Within HSE, the Li interstitial neighboring substitutional La on the Hf site in baddeleyite-type hafnium oxide (charge +1, spin 1/2, about C1 symmetry, nucleus: Li with 4 O at 1.83 to 2.02 Å and 3 Hf at 2.58 to 2.75 Å, part of the defect, 2.8 Å from the atom with the most spin) is found to have a ⁷Li A-tensor eigenvalue with the smallest absolute value of 1.41 MHz, an intermediate-magnitude principal value of the ⁷Li hyperfine tensor of -2.42 MHz and a ⁷Li A-tensor eigenvalue with the largest absolute value of -3.58 MHz.